Simulation summary

Calculations on the (110) surface of δ-TiH2 (space group Fm-3m) (10.8 Å film) with WC yield a density of states within about 0.2 eV of the Fermi energy of 0.538 states/eV per atom.
Calculations on the (110) surface of L10 NiFe (space group P4/mmm) (3.5 Å film) with r2SCAN yield a workfunction of 4.63 eV.